Computed values

MACE-MPA-0 (machine-learned potential) gives Pb2LaVO6 [Pmm2] a lowest zone-center optical phonon frequency (negative if imaginary) of -253.4 cm⁻¹.

PBE gives Hf3TiO8 [Cmmm] an a of 7.107 Å, a lattice constant b of 10.07 Å, a cell parameter along the c axis of 3.570 Å, a ρ of 9.243 g/cm3 and an average nearest-neighbor distance of 2.154 Å.

r²SCAN+D3(BJ) gives Sn2GeSi [Pmm2] (biaxially strained by +1% in the (001) plane, cell otherwise fixed) a N(E) within ~0.2 eV of EF of 0.035 states/eV per atom, a ΔE vs. the undeformed cell of 2.231 meV/atom and an avg. in-plane stress (+ = tension) of 1.289 GPa.

PBE predicts that BaSrHf2O6 [Pm] (at the lattice parameters of BaSrTi2O6) (remark: doubtful) has a calculated min. direct gap of 3.832 eV.

PBE0 gives CaVAsO6 [Cm] a calculated min. direct gap of 4.724 eV.

MACE-MPA-0 (machine-learned potential) gives MgCd2HgS4 [P1] (P1 order with 56% unlike pairs) an enthalpy of formation of -0.71 eV atom⁻¹.

PBE+U predicts that Pb2Ni2OF6 [Fd-3m] has a largest single-site spin moment (m_max) of 1.840 μ_B.

HSE06@PBE predicts that PbSi4C5 [P3m1] has a calculated min. direct gap of 1.807 eV.

RPBE predicts that BaPbF2I2 [R-3m] has a cell volume per atom of 36.6 Å³/atom.

PBEsol predicts that TiMoSi2 [Pmn21] has a longest Ti–X distance (X = first-shell neighbor) of 2.661 Å.

optB88-vdW predicts that SrZrNi4P4 [C2/m] (-1% biaxial strain in the (100) plane) has a N(E) within ~0.2 eV of EF of 0.317 states/eV per atom.

PW91 gives RuCo2Si6 [Immm] a N(E) within ~0.2 eV of EF of 0.488 states/eV per atom.

non-SCC DFTB (tight binding) predicts that SiO2 [Pna21] (+0.75% shear strain between [100] and [010]) has a ΔE vs. the undeformed cell of 0.064 meV/atom and a shear stress τ of 0.196 GPa.

PBEsol predicts that InAlN2 [Cm] has a ρ of 5.507 g/cm3, an average nearest-neighbor distance of 1.959 Å, an a of 12.13 Å, a lattice constant b of 3.307 Å, a cell parameter along the c axis of 5.771 Å and a β angle of the conventional unit cell of 117.7 °.

WC+SOC gives WSnTe4 [P3m1] (at p = 3 GPa) (remark: doubtful: the result may have an error that comes from the set-up or the analysis) a N(E) within ~0.2 eV of EF of 0.603 states/eV per atom.

PBE gives K2AuInI6 [P4/mmm] (at p = 2 GPa) a relative volume variation of -7.733 %.